DFT results

Task: estimate the PBE+D3 result for an arsenic substitutional on selenium in ordered ZnS$_{0.5}$Se$_{0.5}$ (P3m1) (11.1% As doping, +3% biaxial strain in the (0001) plane) (remark: doubtful).
Answer: total magnetic moment per cell 0.500 Bohr magnetons and largest single-site spin moment (m$_{max}$) 0.230 Bohr magnetons

Task: estimate the DFT-PBE result for a silver substitutional on zinc in cubic perovskite potassium trifluorozincate (1 of 8 replaced).
Answer: total magnetic moment per cell 1 Bohr magnetons and largest single-site spin moment (m$_{max}$) 0.460 Bohr magnetons

Task: estimate the rVV10 result for a nitrogen substitutional on oxygen (site 2 of 3) in molybdic oxide-II (P2$_{1}$/m) (1 of 24 replaced).
Answer: total magnetic moment per cell 1 Bohr magnetons and largest single-site spin moment (m$_{max}$) 0.544 Bohr magnetons

Task: estimate the DFT-PBE result for a bromine substitutional on oxygen (site 2 of 3) in ordered Zr$_{0.25}$Ti$_{0.75}$O$_{2}$ (C222) (1 of 24 replaced) (remark: doubtful).
Answer: total magnetic moment per cell 0.476 Bohr magnetons and largest single-site spin moment (m$_{max}$) 0.104 Bohr magnetons

Task: estimate the RPBE result for Al$_{6}$InGeP$_{6}$As$_{2}$ (P1) (middle impurity pair) (remark: doubtful).
Answer: total magnetic moment per cell 0.262 Bohr magnetons and largest single-site spin moment (m$_{max}$) 0.018 Bohr magnetons

Task: estimate the r2SCAN+rVV10 result for a nitrogen substitutional on oxygen in CrReO$_{4}$ (P-43m) (6.25% N doping).
Answer: total magnetic moment per cell 19 Bohr magnetons and largest single-site spin moment (m$_{max}$) 3.151 Bohr magnetons

Task: estimate the PBE+D3 result for a neutral sodium monovacancy (4-fold site) in anticotunnite disodium sulfide (24-atom simulation cell).
Answer: total magnetic moment per cell 0.949 Bohr magnetons and largest single-site spin moment (m$_{max}$) 0.199 Bohr magnetons

Task: estimate the LAK result for an iron substitutional on zirconium in cubic BZO (25% Fe doping).
Answer: total magnetic moment per cell 4 Bohr magnetons and largest single-site spin moment (m$_{max}$) 3.719 Bohr magnetons

Q: What does DFT-PBEsol give for F substituting for O in NiO (R-3m) (1 in 14) (remark: doubtful)?
A: The total magnetic moment per cell is 0.002 Bohr magnetons and the largest single-site spin moment (m$_{max}$) is 1.259 Bohr magnetons.

Task: estimate the PBE+D3(BJ) result for an arsenic substitutional on selenium (site 3 of 5) in WMo$_{3}$S$_{3}$Se$_{5}$ (P3m1) (20% As doping) (remark: doubtful).
Answer: total magnetic moment per cell 0.436 Bohr magnetons and largest single-site spin moment (m$_{max}$) 0.202 Bohr magnetons

Task: estimate the DFT (LDA) result for an iron substitutional on cobalt (next to 6 Co, 6 Ge and 1 Si) in ordered CoSi$_{0.25}$Ge$_{0.75}$ (R3) (-1% biaxial strain in the (0001) plane (cubic {111}), 25% Fe substitution).
Answer: total magnetic moment per cell 0.923 Bohr magnetons and largest single-site spin moment (m$_{max}$) 0.414 Bohr magnetons

Task: estimate the DFT-PBEsol result for a silicon substitutional on antimony in a sheet of BiSbTe$_{3}$ (+0.8% in-plane biaxial strain, 14.3% Si doping) (remark: doubtful).
Answer: total magnetic moment per cell 0.970 Bohr magnetons

Task: estimate the LAK result for a neutral nickel monovacancy in CaNi$_{2}$O$_{4}$ (C2/c) (28-atom simulation cell).
Answer: total magnetic moment per cell 2 Bohr magnetons and largest single-site spin moment (m$_{max}$) 0.879 Bohr magnetons

Q: What does DFT-r2SCAN give for a nitrogen substitutional on oxygen (site 1 of 2) in ordered Ge$_{0.5}$Si$_{0.5}$O$_{2}$ (C222$_{1}$) (1 of 16 replaced)?
A: The total magnetic moment per cell is 1 Bohr magnetons and the largest single-site spin moment (m$_{max}$) is 0.570 Bohr magnetons.

Task: estimate the DFT (LDA) result for a platinum substitutional on iron in cadmium iron oxide (CdFe$_{2}$O$_{4}$) (I4$_{1}$/amd) (1 of 8 replaced) (remark: doubtful: the moment doesn't fit the electron count, so bands are partly filled on this k-mesh).
Answer: total magnetic moment per cell 4.871 Bohr magnetons and largest single-site spin moment (m$_{max}$) 3.707 Bohr magnetons

Q: What does DFT-PBE give for a neutral interstitial lithium atom in bixbyite gadolinium(III) oxide (40-atom simulation cell)?
A: The total magnetic moment per cell is 111 Bohr magnetons and the largest single-site spin moment (m$_{max}$) is 6.770 Bohr magnetons.